First-principles data

We ran SevenNet-0 (machine-learned potential) on Ti4In3 in No. 191 and found that its GH is 57.60 GPa, its modulus of elasticity (Hill average) is 150.9 GPa, its C11 is 243.7 GPa, its C12 is 133.3 GPa, its C13 is 72.89 GPa and its C33 is 178.7 GPa.